First-principles data

Calculations on Ca2CuAgCoO2S2 (I-4m2) with DFT (LDA) (remark: doubtful) yield a largest atomic spin magnetic moment of 1.524 μB.